TaMo$_{3}$S$_{6}$Te$_{2}$ in No. 8 by r²SCAN+D3(BJ) -> ΔH$_{f}$ -0.89 eV atom⁻¹
(1 1 0) NiMoO$_{4}$ surface in No. 63, 9.4 Å thin film by hybrid DFT (HSE06) -> net magnetic moment μ 0.33 μ_B/atom
Zn3HgGe2Te8 in C2 by DFT (PBEsol) -> D$_{calc}$ 6.258 g/cc, average nearest-neighbor distance ⟨d$_{NN}$⟩ 2.632 angstrom, a-axis lattice constant 8.405 angstrom, b lattice parameter 11.73 angstrom, lattice constant c 8.414 angstrom, conventional unit-cell parameter β 90.04 °
Ga4P2AsSb in P-4m2, neutral As-on-Ga antisite (next to 2 P and 2 Sb), 32-atom cell, from the pure elements by hybrid DFT (HSE06) (remark: doubtful: it includes the strain energy of another functional's geometry) -> energy of formation 2.24 eV
(1 0 1) Nb$_{5}$Al$_{3}$ surface in No. 140, 11.3 Å thin film by vdW-DF3-opt2 -> work function 4.30 eV
La$_{8}$Ge$_{5}$Bi in No. 82, neutral Ge vacancy (site 1 of 2), vs. pure elements, 28 atoms/cell by SevenNet-0 (machine-learned potential) -> energy of formation 2.17 eV
CaNi$_{2}$P$_{2}$O$_{8}$ in No. 148, neutral Ca vacancy, 52-atom host supercell by DFT (r2SCAN) -> total spin moment m$_{s}$ of the cell 2 Bohr magnetons, maximum local spin moment 1.788 Bohr magnetons
HfNb5C3N3 in P3m1, Pb substituting for Hf, 1 in 4 by r²SCAN+SOC -> density of states within about 0.4 eV of the Fermi energy 0.319 states/eV per atom